Simulation summary

crystal & symmetry & theory & remark & result \\
\hline
Sr$_{2}$KO$_{6}$I & R$\bar{3}$ & r2SCAN+D3(BJ) & - & mean electronic dielectric constant ε$_{∞}$ 3.077; n$_{avg}$ (long-wavelength limit, mean over directions) 1.754; birefringence Δn (n$_{e}$ − n$_{o}$) 0.008 \\
MgNaSb & F$\bar{4}$3m & LDA & doubtful & mean electronic dielectric constant ε$_{∞}$ 9.397; n$_{avg}$ (long-wavelength limit, mean over directions) 3.065 \\